First-principles data

Calculations on Yb2Pd3AuSi4 (P-4m2) with DFT-r2SCAN yield a 5d orbital population per Yb atom (occupied states) of 1.9, a normalized first moment of the occupied Yb 5d projected density of states about EF of -3.90 eV, a 4f orbital population per Yb atom (occupied states) of 13.7, a normalized first moment of the occupied Yb 4f projected density of states about EF of -0.33 eV, a 4d orbital population per Pd atom (occupied states) of 9.3 and a normalized first moment of the occupied Pd 4d projected density of states about EF of -3.86 eV.
Calculations on Sc4Rh3Cu (P4/mmm) with DFT-r2SCAN yield a V/N of 16.7 Å3/atom.
With DFT-r2SCAN, we obtain for Ti5VRu4 (P4/mmm) an avg. Bader vol. (Ti) of 9.8 Å^3, an avg. Bader vol. (V) of 17.1 Å^3 and an avg. Bader vol. (Ru) of 20.3 Å^3.
With r2SCAN+rVV10, we obtain for La4IrAsS2 (P2/m) an ε2 at 3 eV excluding the intraband (Drude) term of 10 and an ε2 at 5 eV excluding the intraband (Drude) term of 7.9.
Calculations on trigonal indium(I) sulfide (P31m) with DFT-HSE06 yield a calculated bandgap of 0.00 eV.
With DFT-r2SCAN, we obtain for ScMg5Pd6 (P2/m) a DOS at EF of 0.42 per eV per atom.
With r2SCAN+rVV10, we obtain for trigonal La2YAs3 (P-3m1) an unscreened plasma frequency of 0.79 eV, a root mean square (RMS) electron velocity on the Fermi surface of 3.66 ×10⁵ m/s and a bulk resistivity × electron mean free path of 307 ×10⁻¹⁶ Ω m².
Calculations on hexagonal Li2NiSi3 (P63/mmc) with DFT-r2SCAN yield a ⟨ε2^inter⟩ (800–2500 nm) of 27.
Calculations on monoclinic In2NpI4Br2 (C2/m) with r2SCAN+rVV10 yield a shortest Np–Br bond length of 2.72 Å, a shortest Np–I bond length of 3.00 Å and a shortest In–Br bond length of 3.34 Å.
Calculations on C12H17NO4 (P-1) with r2SCAN+rVV10 yield a 2p orbital population per N atom (occupied states) of 3.4 and a band center ε_2p − E_VBM of occupied N states of -6.42 eV.
With DFT-r2SCAN, we obtain for tetragonal TiV2Au (P42/mmc) a CIELAB lightness of 82, an a* coordinate in CIELAB color space of -1, a yellowness (b*) of 4 and a colour coordinate C* (CIELAB) of 4.
Calculations on rhombohedral Ni6Ga8Si (R-3) with DFT-r2SCAN yield a bare intraband plasma frequency ħω_p of 5.22 eV, a smallest principal value of unscreened ħω_p of 4.23 eV, an energy of the lowest-lying plasmon of 15.85 eV, an opaque-surface solar absorptance α_sol of 45 %, a visible transmittance T_vis at a film thickness of 10 nm of 25 % and an energy width ΔE of the hyperbolic window of 0.00 eV.
Calculations on rhombohedral CoGe(BO3)2 (R-3) with r2SCAN+U yield a density of states effective mass for electrons of 19 m₀, an effective density of states in the conduction band at 300 K of 2e+21 cm^-3, an energy separation to the next conduction band of the same spin of 0.78 eV, an opposite-spin CB edge relative to the overall CB minimum of 0.74 eV, a hole effective mass mh* of 10 m₀ and an effective hole mass for density of states calculations of 20 m₀.
With DFT-HSE06, we obtain for monoclinic Cu4CoGe2S7 (C2) a calculated bandgap of 1.65 eV.
With DFT-r2SCAN, we obtain for rhombohedral Sc4Pd2ZnGa (R-3m) a volume-specific absorption cross-section σ_abs/V of a small sphere in H₂O (400–700 nm) of 21 μm²/μm³ and a volume-specific absorption cross-section σ_abs/V of a small sphere in H₂O (700–1350 nm) of 12 μm²/μm³.
Calculations on monoclinic Y3AuGa3 (C2/m) with DFT-r2SCAN yield a rigidity modulus of 51.0 GPa, a Young modulus of 127 GPa, a lateral contraction ratio ν of 0.24, a density of 7.10 g cm⁻³, a B of 81.7 GPa and a universal anisotropy index (5G_V/GR + KV/KR − 6) of 0.12.